Simulation summary

RbKAuSb [P21/m], neutral vacant K site, 32-atom cell | DFT (PBEsol) (remark: doubtful: the result may have an error that comes from the set-up or the analysis) | maximum local spin moment: 0.034 μB
(11-20)-oriented ScHfN surface [P3m1], 8.0 Å film | r2SCAN meta-GGA | work function Φ: 3.3 eV
GaAl5Sb6 [R3], Sn incorporated on the Ga sublattice, 1 in 4 | r2SCAN meta-GGA | cell parameter a: 7.565 angstrom | unit cell dimension c: 21.58 angstrom | average distance from the dopant site to its 4 nearest neighbors: 2.875 angstrom | lattice volume change on a per-atom basis: 1.216 %
In2PbF4 [I4/mmm] | vdW-DF3-opt1 | harmonic mean of the directional hole effective masses: 2.132 m_e
(010)-oriented W4Ni3 surface [Cm], 5.3 Å film | HSE06 hybrid DFT (remark: doubtful: the cells may differ in a second way, such as a distortion that only some of them made, so their differences needn't come from the stated change) | density of states N(E) averaged over approximately E_F ± 0.2 eV: 0.609 states/eV per atom
(110)-oriented RbHgF2Br surface [P21/m], 3.9 Å film | r2SCAN meta-GGA | surface energy γ: 0.1 J m-2
Pb8Sn2Se5Te5 [P1], Cl substituting for Te (site 2 of 5), 1 in 10 | DFT (PBEsol) | substitution energy: -0.6 eV
Cu4Al4S4TeSe3 [Pm] | PET-MAD-S 1.6 (machine-learned potential) | transverse sound velocity v_t of the polycrystalline aggregate: 2.540 km/s | θ_D from elastic constants: 309.1 K
Pd3NiSe4 [P42/m], neutral interstitial Ni, 32-atom cell, from the pure elements | r2SCAN+rVV10 | E_form: 1.1 eV
AuGa [P63/mmc], (11-20) surface, 9.6 Å film | SCAN+rVV10 | work function Φ: 4.6 eV
FrNiBr3 [P63/mmc], neutral interstitial Fr, 30-atom cell | DFT (PBEsol) | total magnetization of the cell: 11 μB | maximum local spin moment: 1.363 μB
Cd2Ge2PAs3 [C2] | r2SCAN meta-GGA | formation energy per atom: -0.2 eV/atom
(110)-oriented WRu3CoSi5 surface [P4mm], 4.1 Å film | r2SCAN meta-GGA | surface energy γ: 1.5 J m-2
ZrTi2C3 [I4/mmm] | PET-MAD-S 1.6 (machine-learned potential) | atomic volume: 11 Å^3/atom
Rb2KAu3Bi2 [R-3m], Te substituting for Bi, 1 in 8 | r2SCAN meta-GGA (remark: doubtful) | total magnetization of the cell: 0.250 μB | maximum local spin moment: 0.029 μB
Y4Co4Ga [C2/m], neutral interstitial Co, 27-atom cell, from the pure elements | SevenNet-l3i5 (machine-learned potential) | E_form: 0.9 eV